Calculated properties

When Mo_Se defect in a free-standing 2H-WSe<sub>2</sub> monolayer is calculated with rev-vdW-DF2 (remark: a lower bound, as the guest's own compounds aren't counted; not checked against measurements), the E^f(q = 0) at the W-rich limit, Mo chemical potential set by bulk bcc Mo is 4.46 eV and the E^f(q = 0) at the Se-rich limit, Mo chemical potential set by bulk bcc Mo is 5.20 eV.